Compound	Symmetry	Case	Theory	Remark	Net moment [μB/atom]	experimental value
Co3Al	R-3m, #166	-	DFT (PBEsol)	-	0.9	-
Fe7Ge	I4/mmm	-	TASK	-	2.4	-
Co2FeHf3	P-3m1, #164	[11-20], [1-100] shear strain component = +6.75%	r2SCAN meta-GGA	-	0.4	-
PbCuMn2	F-43m, #216	-	DFT-LDA	-	0.1	-
Rh2FeGe	I4/mmm, #139	uud spin arrangement	DFT-LDA	-	0.3	Rh2FeGe (L21 type, tetragonally distorted, I4/mmm): saturation moment per atom = 0.547 μB (77 K, in 3 kOe field, may be unsaturated)
NpSb	Fm-3m	-	optB88-vdW	-	2.0	-
HfFePd6	P4/mmm	-2.4% biaxial strain in the (001) plane	WC	-	0.5	-
Cd2Mn	P4/mmm, #123	lattice fixed to that of MnAl2	TM	-	0.8	-
C8H28F6N2O4V2	P-1, #2	pressure: 0.5 GPa	r2SCAN+D3(BJ)+SOC	-	0.0	-
copper(II) metasilicate (CuSiO3)	Pmma, #51	-2.4% equibiaxial strain in (001)	r2SCAN+rVV10	not the ground state	0.2	-
NiPt4Fe4	I4/mmm, #139	-	HSE12s	-	1.8	-
PuAsTe	P4/nmm	-	PBEsol+SOC	-	1.5	-